Relaxed structures from a DFT study of interstitial O at the Sb core of the 30° Shockley partial in GaSb (F-43m)

They can include metastable forms and reference structures, such as a clean host or a free molecule. Learned potentials proposed many of the starting structures, and made any amorphous part.

The defect in the dipole's cell (Ga288OSb288), relaxed in r2SCAN:
577
Lattice="23.1983 -21.2788 1.0439 21.9976 21.2788 -0.9209 0 0 17.3492" pbc="T T T"
Sb 13.516 10.181 -0.393
Ga 16.044 11.056 -0.252
Ga 31.076 11.06 -0.305
Sb 18.611 6.638 -0.204
Sb 26.133 6.621 -0.164
Ga 21.121 7.51 -0.165
Ga 28.627 7.5 -0.22
Sb 21.089 10.166 -0.177
Sb 28.593 10.151 -0.221
Ga 23.594 11.042 -0.168
Sb 16.068 13.72 -0.22
Ga 26.086 14.579 -0.153
Ga 18.679 3.981 -0.134
Ga 26.206 3.969 -0.109
Sb 23.588 13.699 -0.127
Ga 18.592 14.597 -0.142
Sb 26.104 17.235 -0.07
Sb 18.653 17.254 -0.051
Ga 16.403 0.439 0.025
Ga 23.831 0.431 0.044
Ga 21.174 18.155 -0.018
Sb 13.944 -0.497 0.079
Ga 14.037 -3.153 0.288
Ga 29.065 -3.097 0.259
Sb 34.226 -3.877 0.43
Ga 11.614 -6.849 0.524
Ga 34.21 -6.563 0.531
Sb 11.639 -4.238 0.559
Sb 9.078 -7.588 0.655
Ga 6.588 -3.141 0.806
Ga 36.771 -3.036 0.929
Sb 6.537 -0.467 1.052
Ga 4.123 0.492 1.097
Sb 44.584 -0.458 1.192
Ga 42.11 0.447 1.251
Sb 4.565 3.122 1.31
Sb 36.931 -0.391 1.409
Ga 7.138 3.972 1.362
Sb 7.184 6.637 1.475
Ga 37.317 4.055 1.624
Sb 37.356 6.693 1.661
Ga 9.722 7.492 1.675
Ga 12.256 11.098 1.747
Sb 12.362 3.046 1.81
Sb 34.832 3.22 1.827
Ga 32.363 7.561 1.802
Sb 32.344 10.199 1.834
Ga 14.872 3.976 1.932
Sb 14.813 6.635 1.851
Sb 29.89 6.632 1.939
Ga 17.331 7.516 1.948
Sb 17.312 10.176 1.93
Ga 29.95 3.977 2.005
Sb 22.378 6.623 2.012
Ga 24.879 7.501 2.006
Sb 24.844 10.154 1.997
Ga 27.342 11.032 1.957
Ga 19.828 11.051 1.989
Sb 19.837 13.709 2.031
Sb 27.329 13.682 1.995
Sb 10.321 -0.674 2.125
Sb 32.519 -0.437 2.129
Sb 19.948 3.091 2.058
Sb 27.466 3.086 2.062
Ga 22.449 3.969 2.072
Ga 22.347 14.593 2.053
Sb 22.392 17.25 2.145
Ga 24.895 18.15 2.129
Sb 25.133 -0.457 2.202
Ga 12.713 0.437 2.218
Ga 20.081 0.441 2.22
Ga 27.624 0.433 2.162
Sb 17.588 -0.446 2.251
Sb 20.26 -18.167 2.385
Ga 22.763 -17.266 2.352
Sb 22.834 -14.611 2.43
Ga 25.345 -13.726 2.44
Ga 22.832 -6.642 2.434
Sb 22.771 -3.988 2.362
Ga 17.752 -3.099 2.383
Ga 25.274 -3.108 2.367
Ga 17.85 -13.709 2.496
Sb 17.855 -11.059 2.52
Sb 25.37 -11.069 2.47
Ga 20.353 -10.176 2.471
Ga 27.886 -10.191 2.516
Sb 20.331 -7.523 2.451
Sb 27.879 -7.531 2.488
Ga 15.316 -6.662 2.533
Sb 15.271 -4.006 2.473
Sb 30.352 -3.981 2.471
Ga 32.861 -3.054 2.526
Ga 30.393 -6.641 2.569
Sb 32.943 -11.103 2.676
Ga 12.855 -10.234 2.67
Sb 12.843 -7.595 2.711
Sb 35.476 -7.501 2.736
Ga 10.328 -3.272 2.662
Ga 34.807 0.707 2.66
Ga 7.822 -6.723 2.843
Sb 7.833 -4.081 2.912
Ga 38.008 -6.653 2.981
Sb 38.062 -3.992 3.071
Ga 8.066 0.45 3.069
Ga 40.61 -3.126 3.171
Sb 2.993 -0.461 3.267
Ga 0.532 0.458 3.312
Sb 40.883 -0.472 3.407
Ga 38.418 0.393 3.506
Sb 8.422 3.069 3.54
Sb 38.538 3.084 3.736
Ga 10.996 3.879 3.906
Sb 10.995 6.571 3.881
Ga 36.115 7.554 3.852
Sb 13.517 10.179 3.944
Ga 33.628 4.17 3.988
Sb 33.593 6.777 3.983
Ga 13.515 7.499 3.994
Ga 31.096 11.049 4.029
Sb 16.153 3.089 4.146
Sb 18.6 6.629 4.134
Ga 28.638 7.514 4.113
Sb 28.6 10.164 4.114
Ga 16.039 11.06 4.086
Sb 16.057 13.726 4.122
Sb 23.718 3.085 4.249
Sb 31.211 3.09 4.156
Ga 18.669 3.973 4.204
Ga 26.209 3.967 4.226
Sb 26.145 6.622 4.17
Ga 21.113 7.507 4.172
Sb 21.088 10.164 4.159
Ga 23.595 11.046 4.169
Sb 23.601 13.704 4.208
Ga 18.581 14.595 4.203
Ga 26.104 14.591 4.181
Ga 31.277 0.408 4.307
Sb 18.633 17.253 4.301
Sb 26.148 17.251 4.263
Ga 21.15 18.151 4.328
Sb 21.388 -0.451 4.375
Sb 28.809 -0.457 4.385
Ga 16.288 0.443 4.402
Ga 23.876 0.434 4.359
Sb 23.993 -18.16 4.516
Ga 26.518 -17.26 4.53
Sb 19.018 -3.99 4.549
Ga 21.51 -3.102 4.518
Sb 13.784 -0.475 4.505
Ga 19.02 -17.272 4.573
Sb 19.085 -14.615 4.645
Sb 26.594 -14.604 4.615
Ga 21.584 -13.725 4.608
Sb 21.601 -11.068 4.637
Ga 24.107 -10.185 4.635
Sb 24.09 -7.53 4.613
Ga 26.601 -6.654 4.64
Ga 19.078 -6.643 4.62
Sb 26.545 -3.999 4.559
Ga 14.008 -3.124 4.637
Ga 29.05 -3.102 4.602
Ga 29.122 -13.732 4.677
Sb 29.158 -11.067 4.698
Ga 16.608 -10.182 4.7
Sb 16.586 -7.533 4.686
Sb 14.125 -11.093 4.804
Ga 31.684 -10.182 4.817
Sb 31.698 -7.505 4.763
Sb 34.244 -3.88 4.765
Ga 11.552 -6.666 4.863
Ga 34.217 -6.565 4.864
Sb 11.529 -4 4.888
Sb 9.074 -7.582 4.991
Ga 6.657 -3.146 5.127
Ga 36.813 -3.08 5.245
Ga 34.895 0.7 5.173
Sb 6.876 -0.479 5.266
Ga 4.385 0.456 5.366
Sb 44.484 -0.46 5.579
Ga 42.012 0.45 5.648
Sb 4.589 3.114 5.639
Sb 37.177 -0.462 5.691
Ga 7.133 3.983 5.703
Sb 7.191 6.646 5.805
Ga 37.344 4.058 5.921
Sb 37.367 6.694 5.996
Ga 9.725 7.499 6.012
Sb 34.875 3.197 6.077
Ga 12.256 11.1 6.083
Sb 12.322 3.027 6.168
Sb 14.801 6.62 6.194
Ga 32.357 7.573 6.187
Sb 32.343 10.208 6.193
Ga 14.85 3.953 6.278
Ga 29.942 3.982 6.303
Sb 22.381 6.625 6.345
Sb 29.884 6.637 6.277
Ga 17.323 7.507 6.287
Ga 24.882 7.502 6.336
Sb 17.309 10.168 6.264
Sb 24.844 10.155 6.332
Ga 19.828 11.046 6.324
Ga 27.342 11.031 6.295
Sb 27.326 13.681 6.337
Sb 32.744 -0.379 6.41
Sb 19.954 3.093 6.389
Sb 27.461 3.086 6.402
Ga 22.454 3.971 6.406
Sb 19.844 13.704 6.363
Ga 22.354 14.594 6.384
Sb 17.647 -0.454 6.532
Ga 20.127 0.443 6.52
Ga 27.577 0.432 6.542
Sb 22.407 17.251 6.47
Ga 24.912 18.157 6.45
Sb 25.1 -0.46 6.562
Sb 20.244 -18.165 6.73
Ga 22.753 -17.263 6.697
Sb 22.769 -3.99 6.702
Ga 17.76 -3.106 6.708
Ga 25.27 -3.111 6.707
Ga 12.561 0.419 6.727
Sb 22.827 -14.608 6.772
Ga 17.857 -13.706 6.828
Ga 25.338 -13.717 6.783
Sb 25.371 -11.06 6.808
Ga 20.355 -10.176 6.811
Sb 20.329 -7.523 6.793
Sb 27.888 -7.521 6.824
Ga 22.83 -6.644 6.775
Sb 15.28 -4.012 6.79
Sb 30.375 -3.958 6.802
Ga 32.889 -3.015 6.848
Sb 17.858 -11.057 6.86
Ga 27.889 -10.182 6.855
Ga 15.324 -6.665 6.857
Ga 30.406 -6.624 6.901
Sb 32.944 -11.099 7.013
Ga 12.854 -10.23 6.97
Sb 12.845 -7.591 6.971
Sb 35.47 -7.5 7.077
Ga 7.82 -6.727 7.183
Ga 10.305 -3.259 7.156
Ga 38 -6.649 7.332
Sb 7.816 -4.087 7.278
Sb 38.04 -3.986 7.439
Ga 40.583 -3.115 7.523
Sb 3.091 -0.452 7.508
Ga 7.929 0.478 7.535
Ga 0.618 0.458 7.581
Sb 10.288 -0.664 7.755
Sb 40.749 -0.452 7.806
Ga 38.267 0.484 7.947
Sb 8.394 3.092 7.894
Sb 38.509 3.142 8.089
Sb 10.987 6.585 8.224
Ga 36.112 7.561 8.185
Ga 10.981 3.899 8.256
Ga 33.642 4.007 8.299
Sb 33.628 6.664 8.308
Ga 13.513 7.505 8.332
Sb 13.518 10.183 8.279
Ga 16.044 11.056 8.421
Ga 31.079 11.065 8.368
Sb 16.179 3.092 8.479
Sb 31.177 3.119 8.483
Ga 18.682 3.986 8.536
Sb 18.612 6.64 8.469
Sb 26.136 6.623 8.508
Ga 21.122 7.513 8.507
Ga 28.629 7.503 8.453
Sb 21.09 10.168 8.497
Sb 28.596 10.155 8.452
Ga 23.597 11.047 8.505
Sb 16.069 13.719 8.453
Sb 23.594 13.703 8.547
Ga 18.592 14.596 8.532
Ga 26.094 14.589 8.519
Ga 31.403 0.476 8.552
Sb 23.719 3.084 8.587
Ga 26.209 3.971 8.564
Sb 26.119 17.244 8.603
Sb 18.654 17.254 8.623
Sb 21.358 -0.451 8.722
Sb 28.911 -0.448 8.683
Ga 23.842 0.431 8.711
Ga 16.468 0.453 8.704
Ga 21.175 18.154 8.656
Sb 24.008 -18.159 8.845
Sb 14.024 -0.482 8.777
Ga 19.016 -17.266 8.919
Ga 26.531 -17.263 8.86
Sb 26.601 -14.606 8.944
Ga 21.581 -13.722 8.95
Sb 19.009 -3.989 8.889
Sb 26.555 -3.989 8.895
Ga 21.503 -3.103 8.857
Ga 29.065 -3.098 8.933
Sb 19.079 -14.609 8.987
Ga 29.128 -13.736 9.014
Sb 21.604 -11.065 8.976
Sb 29.159 -11.069 9.036
Ga 16.597 -10.188 9.038
Ga 24.111 -10.181 8.975
Sb 16.573 -7.536 9.025
Sb 24.098 -7.525 8.95
Ga 19.067 -6.643 8.96
Ga 26.609 -6.646 8.977
Ga 14.041 -3.143 8.967
Sb 14.101 -11.069 9.139
Sb 31.691 -7.5 9.101
Sb 34.224 -3.876 9.104
Ga 31.681 -10.177 9.152
Ga 11.613 -6.827 9.184
Ga 34.209 -6.561 9.204
Sb 11.632 -4.212 9.195
Sb 9.082 -7.582 9.326
Ga 6.607 -3.128 9.466
Ga 36.769 -3.036 9.603
Sb 6.652 -0.452 9.65
Ga 4.213 0.482 9.742
Sb 44.578 -0.458 9.866
Ga 42.107 0.448 9.926
Sb 4.573 3.123 9.988
Sb 36.927 -0.391 10.085
Ga 7.134 3.987 10.066
Sb 7.185 6.65 10.155
Ga 37.316 4.055 10.3
Sb 37.356 6.693 10.337
Ga 9.72 7.514 10.352
Ga 12.258 11.105 10.418
Sb 12.376 3.057 10.479
Sb 34.831 3.22 10.502
Sb 14.821 6.644 10.525
Ga 32.364 7.564 10.476
Sb 32.345 10.203 10.507
Ga 14.884 3.985 10.607
Sb 29.89 6.634 10.613
Ga 17.339 7.523 10.623
Sb 17.316 10.181 10.604
Ga 27.346 11.039 10.629
Sb 10.384 -0.661 10.687
Sb 19.961 3.096 10.725
Sb 27.467 3.087 10.737
Ga 22.459 3.975 10.742
Ga 29.95 3.978 10.679
Sb 22.385 6.629 10.684
Ga 24.884 7.507 10.678
Sb 24.848 10.16 10.67
Ga 19.832 11.056 10.663
Sb 19.841 13.713 10.704
Sb 27.335 13.69 10.667
Ga 22.351 14.597 10.726
Sb 32.516 -0.437 10.804
Ga 27.623 0.433 10.837
Sb 22.399 17.253 10.817
Ga 24.905 18.151 10.798
Sb 25.132 -0.455 10.877
Sb 17.653 -0.445 10.916
Ga 12.762 0.45 10.887
Ga 20.129 0.448 10.888
Ga 22.763 -17.264 11.028
Sb 22.773 -3.987 11.036
Ga 25.275 -3.107 11.042
Sb 20.26 -18.165 11.06
Sb 22.833 -14.609 11.106
Ga 25.345 -13.725 11.118
Sb 25.37 -11.067 11.146
Ga 20.354 -10.176 11.147
Sb 20.331 -7.523 11.126
Ga 22.833 -6.641 11.11
Sb 15.284 -4.011 11.14
Sb 30.351 -3.981 11.147
Ga 17.764 -3.1 11.056
Ga 17.85 -13.708 11.171
Sb 17.856 -11.059 11.195
Ga 27.887 -10.191 11.194
Sb 27.878 -7.531 11.164
Ga 15.322 -6.664 11.204
Ga 30.393 -6.64 11.245
Ga 32.86 -3.054 11.201
Sb 32.943 -11.088 11.349
Ga 12.854 -10.224 11.34
Ga 10.335 -3.249 11.293
Ga 34.804 0.707 11.337
Sb 12.842 -7.581 11.373
Sb 35.477 -7.495 11.408
Ga 7.83 -6.712 11.512
Sb 7.844 -4.069 11.578
Ga 38.01 -6.65 11.654
Sb 38.062 -3.99 11.745
Ga 8.127 0.462 11.704
Ga 40.61 -3.125 11.844
Sb 3.026 -0.459 11.902
Ga 0.557 0.458 11.967
Sb 40.881 -0.471 12.081
Ga 38.415 0.394 12.181
Sb 8.461 3.077 12.218
Sb 38.538 3.085 12.411
Sb 11.004 6.6 12.547
Ga 36.113 7.559 12.525
Ga 11.036 3.919 12.576
Sb 13.523 10.195 12.615
Ga 33.627 4.171 12.662
Sb 33.592 6.778 12.658
Ga 13.527 7.52 12.664
Ga 31.098 11.057 12.703
Sb 16.186 3.108 12.814
Sb 31.21 3.091 12.832
Sb 18.614 6.642 12.807
Sb 26.146 6.625 12.844
Ga 21.123 7.515 12.844
Ga 28.64 7.517 12.787
Sb 21.094 10.171 12.833
Sb 28.603 10.169 12.788
Ga 16.046 11.071 12.759
Ga 23.6 11.051 12.842
Sb 16.061 13.735 12.795
Sb 23.719 3.087 12.924
Ga 18.692 3.986 12.872
Ga 26.21 3.97 12.901
Sb 23.604 13.708 12.881
Ga 18.586 14.601 12.876
Ga 26.106 14.593 12.853
Sb 26.153 17.251 12.937
Ga 23.881 0.436 13.04
Ga 31.274 0.409 12.984
Ga 16.368 0.46 13.046
Sb 18.637 17.258 12.974
Ga 21.155 18.154 12.999
Sb 13.896 -0.463 13.115
Sb 28.805 -0.457 13.062
Sb 21.395 -0.448 13.061
Sb 23.996 -18.16 13.189
Ga 19.019 -17.271 13.248
Ga 26.521 -17.262 13.206
Sb 19.023 -3.99 13.226
Sb 26.544 -3.997 13.235
Ga 21.514 -3.1 13.194
Sb 19.084 -14.614 13.32
Sb 26.597 -14.606 13.29
Ga 21.584 -13.724 13.284
Sb 21.6 -11.067 13.313
Ga 24.107 -10.184 13.311
Sb 24.09 -7.528 13.289
Ga 26.6 -6.652 13.317
Ga 19.079 -6.643 13.296
Ga 14.04 -3.111 13.303
Ga 29.049 -3.101 13.278
Ga 29.125 -13.734 13.361
Sb 29.16 -11.068 13.377
Ga 16.608 -10.182 13.375
Sb 16.587 -7.534 13.361
Sb 31.698 -7.503 13.439
Sb 34.244 -3.879 13.439
Sb 14.122 -11.086 13.475
Ga 31.684 -10.18 13.495
Ga 11.558 -6.652 13.528
Ga 34.218 -6.565 13.539
Sb 11.55 -3.976 13.523
Sb 9.078 -7.571 13.663
Ga 6.663 -3.145 13.793
Ga 34.894 0.701 13.849
Ga 36.813 -3.08 13.92
Sb 6.874 -0.478 13.9
Ga 4.383 0.455 14.015
Sb 44.499 -0.457 14.237
Ga 42.023 0.449 14.315
Sb 4.597 3.109 14.31
Sb 37.176 -0.462 14.366
Ga 7.151 3.96 14.383
Sb 7.2 6.63 14.483
Ga 37.344 4.06 14.595
Sb 37.366 6.697 14.669
Ga 9.731 7.496 14.69
Sb 12.435 3.153 14.798
Sb 34.874 3.198 14.751
Ga 12.257 11.101 14.759
Ga 14.928 4.046 14.944
Sb 14.842 6.688 14.866
Ga 32.356 7.574 14.861
Sb 17.327 10.198 14.938
Sb 32.342 10.211 14.867
Ga 29.941 3.983 14.978
Sb 22.381 6.624 15.021
Sb 29.883 6.638 14.952
Ga 17.358 7.547 14.961
Ga 24.881 7.499 15.012
Sb 24.841 10.151 15.007
Ga 27.339 11.022 14.97
Ga 19.842 11.063 14.999
Sb 19.85 13.717 15.037
Sb 27.315 13.671 15.012
Sb 32.744 -0.379 15.085
Sb 19.955 3.095 15.066
Sb 27.459 3.087 15.078
Ga 22.455 3.971 15.082
Ga 22.359 14.6 15.059
Sb 22.408 17.256 15.144
Ga 24.913 18.159 15.123
Sb 25.097 -0.458 15.245
Sb 17.643 -0.449 15.218
Ga 20.125 0.445 15.206
Ga 27.575 0.433 15.221
Ga 12.752 0.565 15.264
Sb 20.245 -18.165 15.403
Ga 22.753 -17.265 15.37
Sb 22.828 -14.609 15.446
Sb 22.768 -3.989 15.38
Ga 17.764 -3.101 15.383
Ga 25.269 -3.11 15.384
Ga 17.857 -13.705 15.503
Ga 25.339 -13.718 15.456
Sb 17.857 -11.056 15.536
Sb 25.371 -11.06 15.483
Ga 20.354 -10.175 15.487
Ga 27.889 -10.181 15.532
Sb 20.328 -7.522 15.47
Sb 27.888 -7.52 15.5
Ga 15.326 -6.667 15.532
Ga 22.829 -6.642 15.451
Sb 15.285 -4.014 15.464
Sb 30.376 -3.959 15.478
Ga 32.889 -3.015 15.523
O 10.957 0.344 15.522
Ga 12.852 -10.223 15.643
Sb 12.842 -7.582 15.644
Ga 30.407 -6.624 15.578
Sb 32.946 -11.101 15.689
Sb 35.471 -7.499 15.752
Ga 10.33 -3.401 15.821
Ga 7.808 -6.748 15.86
Ga 38.001 -6.648 16.007
Sb 7.797 -4.108 15.956
Sb 38.042 -3.985 16.113
Ga 40.585 -3.115 16.196
Sb 3.092 -0.451 16.172
Ga 0.617 0.456 16.248
Ga 7.71 0.475 16.256
Sb 40.758 -0.451 16.476
Sb 9.91 -0.877 16.589
Ga 38.273 0.484 16.619
Sb 8.418 3.04 16.562
Sb 38.509 3.142 16.762
Ga 11.019 3.861 16.898
Sb 10.987 6.56 16.895
Ga 36.111 7.563 16.858
Ga 33.642 4.008 16.973
Sb 33.627 6.665 16.982
Ga 13.509 7.502 17.006
Ga 31.404 0.476 17.227
Sb 16.175 3.092 17.152
Sb 31.177 3.119 17.158
Sb 23.713 3.083 17.265
Sb 21.343 -0.451 17.411
Sb 28.912 -0.448 17.359
Sb 24.008 -18.161 17.517
Ga 26.53 -17.265 17.528
Ga 21.498 -3.102 17.534
Ga 19.016 -17.267 17.593
Sb 26.603 -14.608 17.616
Ga 21.581 -13.723 17.623
Sb 21.604 -11.066 17.65
Ga 24.11 -10.181 17.649
Sb 24.098 -7.525 17.625
Ga 19.064 -6.641 17.636
Sb 19.005 -3.987 17.567
Sb 26.555 -3.988 17.57
Sb 19.08 -14.61 17.661
Ga 29.132 -13.741 17.684
Sb 29.161 -11.073 17.709
Ga 16.596 -10.186 17.714
Sb 16.57 -7.533 17.703
Ga 26.609 -6.645 17.651
Sb 14.099 -11.067 17.811
Ga 31.683 -10.183 17.829
Sb 31.692 -7.505 17.777
